Computed values

TASK predicts that a Ga vacancy near the interface of Al2O3 on the Ga-terminated surface of GaAs(001) (9.0 Å into the GaAs from interface 2, the lower cation-terminated (001) face of GaAs against Al2O3, at a site bonded to 4 As) (remark: one site in one model; shallow levels aren't counted; the defect moves or rebonds away from this site) has a stable charge with the Fermi level at the VBM of GaAs of 1 e and a stable charge with the Fermi level at the CBM of GaAs of -3 e.